Computed values

Y2Au2In3 (C2/m)
functional: r²SCAN
mean Bader effective charge QB of Y: 1.70 e
mean Bader effective charge QB of Au: -1.52 e
mean Bader effective charge QB of In: -0.12 e

scandium trialuminide (#194)
functional: r²SCAN
mean Bader atomic volume of scandium: 11.6 Å³
mean Bader atomic volume of aluminum: 18.9 Å³